DFT results

Hg2Zn3S3Se2 (space group R3m) | r2SCAN+D3(BJ) | harmonic mean of the directional hole effective masses 0.255 m₀
Cd2Pb2SSe3 (space group P3m1) | LAK | harmonic mean of the directional hole effective masses 0.839 m₀